At the PBE0-D3(BJ)//ωB97X-D3(BJ) level, the gas-phase dissociative electron attachment e⁻ + AsH(vinyl) → As(vinyl)⁻ + H (remark: not checked against measurements) shows a thermochemical threshold at 0 K of 1.82 eV. At the PBE0-D3(BJ)//ωB97X-D3(BJ) level, the gas-phase dissociative ionization e⁻ + 1-C4H8 → CH2CHCH2CH2⁺ (rearranged) + H + 2 e⁻ (parent molecule: 1-butene) shows a thermochemical threshold at 0 K of 10.79 eV. According to r²SCAN-D4//ωB97X-D3(BJ), the ionizing electron–SiCl$_2$(PH$_3$) collision in the gas phase that yields the SiCl$_2$ cation, a neutral PH$_3$ fragment and 2 free electrons (remark: not checked against measurements) has a thermochemical threshold at 0 K of 9.74 eV. According to PBE0-D3(BJ)//ωB97X-D3(BJ), the process SiH(NSi$_2$H$_6$)(g) + e⁻ → Si(NSi$_2$H$_6$)(g) + H⁺(g) + 2e⁻ (remark: not checked against measurements) has a thermochemical threshold at 0 K of 16.67 eV. According to B2GP-PLYP-D3(BJ)//ωB97X-D3(BJ), the gas-phase dissociative ionization e⁻ + Ir(cod) → Ir⁺ + cod + 2 e⁻ (cod: 1,5-cyclooctadiene) (remark: not checked against measurements; includes a large, rough spin-orbit shift; a ground state's spin is unsure) has a thermochemical threshold at 0 K of 12.33 eV. According to ωB97M-V//ωB97X-D3(BJ), the gas-phase ion-pair formation e⁻ + Ti(NH2)2(NMe2) → Ti(NH2)(NMe2)⁺ + NH2⁻ + e⁻ (remark: not checked against measurements) has a thermochemical threshold at 0 K of 9.42 eV. According to B2GP-PLYP-D3(BJ)//ωB97X-D3(BJ), the electron-impact fragmentation of ReOF$_2$ gas into the cation ReF$_2$⁺ and the atomic anion O⁻ (remark: not checked against measurements) has a thermochemical threshold at 0 K of 14.77 eV. At the ωB97M-V//ωB97X-D3(BJ) level, the EI fragmentation Sc(SiH$_3$)$_3$ + e⁻ → [SiH$_3$]⁺ + Sc(SiH$_3$)$_2$ + 2e⁻ (gas phase) (remark: not checked against measurements; unsure, as CCSD(T) disagrees) shows a thermochemical threshold at 0 K of 10.12 eV. According to PBE0-D3(BJ)//ωB97X-D3(BJ), dissociative electron capture by gaseous Si(O)HBr to give SiOBr⁻ and atomic hydrogen (remark: not checked against measurements) has a thermochemical threshold at 0 K of 0.18 eV. At the ωB97M-V//ωB97X-D3(BJ) level, the gas-phase electron-impact dissociative ionization Ge(SH) + e⁻ → Ge⁺ + SH + 2e⁻ (remark: not checked against measurements) shows a thermochemical threshold at 0 K of 10.96 eV. According to PBE0-D3(BJ)//ωB97X-D3(BJ), the gas-phase dissociative electron attachment e⁻ + ZrCpCl → ZrCl + Cp⁻ (remark: not checked against measurements; a ground state's spin is unsure) has a thermochemical threshold at 0 K of 3.18 eV. At the ωB97M-V//ωB97X-D3(BJ) level, the Co(CO)$_2$(NO)⁻ + H$_2$O⁺ ion-pair channel of gas-phase Co(CO)$_2$(NO)(OH$_2$) under electron impact (remark: not checked against measurements; spin-contaminated) shows a thermochemical threshold at 0 K of 11.46 eV.